Simulation summary

At the r²SCAN level, germanium-site zirconium in a-O-Ge (33.3 at.% Ge, balance O) (EF pinned at the VBM, reservoirs: ω-Zr and elemental Ge, site-averaged) (remark: the same calculation in HSE06 failed its lab check; a learned potential made the glass) shows a defect formation energy (q = +1) of -4.76 eV, a defect formation energy (q = 0) of -4.92 eV and a defect formation energy (q = -1) of -0.70 eV.
At the r2SCAN+rVV10 level, amorphous Ta64Si23Hf13 oxide (remark: a learned potential made the glass) shows a harmonic heat capacity at 100 K of 0.135 J/g·K, a harmonic heat capacity at 150 K of 0.199 J/g·K, a harmonic heat capacity at 200 K of 0.250 J/g·K, a harmonic heat capacity at 250 K of 0.289 J/g·K, a harmonic heat capacity at room temperature of 0.320 J/g·K and a harmonic heat capacity at 400 K of 0.362 J/g·K.
According to r2SCAN with HSE06's shift, a-Si₀.₆Al₀.₃₄Na₀.₀₆O₁.₇₄ (remark: a learned potential made the glass) has a calculated Tauc band gap of 6.575 eV and a RI at 633 nm of 1.498.
According to r2SCAN+rVV10, amorphous Zr51Bi49 oxide (remark: a learned potential made the glass; this method failed its lab check; its conductivities tend to be low) has a diffuson thermal conductivity (Allen-Feldman) at room temperature of 0.654 W/mK and a heat diffusivity at room temperature of 0.303 mm²/s.
At the r2SCAN+rVV10 level, a-Al₀.₆₄Zn₀.₃₆O₁.₃₂ (remark: a learned potential made the glass) shows an electronic dielectric constant of 3.05 and a total static dielectric constant of 9.32.
According to r²SCAN, Hf on La's site in amorphous La2O3 (mean over sites, Fermi level at the valence band's top, against hcp Hf and double hcp La) (remark: the same calculation in HSE06 failed its lab check; a learned potential made the glass) has a defect formation energy (q = +1) of -2.74 eV, a defect formation energy (q = 0) of 0.51 eV and a defect formation energy (q = -1) of 3.89 eV.
According to r2SCAN+rVV10, amorphous Sb57In11Te18Se14 (remark: a learned potential made the glass; its conductivities tend to be high) has an amorphous limit of thermal conductivity (Cahill–Pohl) at room temperature of 0.29 W/mK, a high-T Cahill-Watson-Pohl minimum thermal conductivity of 0.30 W/mK, a longitudinal wave velocity of 2.55 km/s and a shear-wave velocity VS of 1.41 km/s.
According to r²SCAN, amorphous Fe43Co32B25 (remark: a learned potential made the glass) has a gravimetric density of 7.660 g/cc, a mean coordination number (MCN) of 12.155, an average nearest-neighbor bond length of 2.424 angstrom and a ΔE_form of -0.020 eV/atom.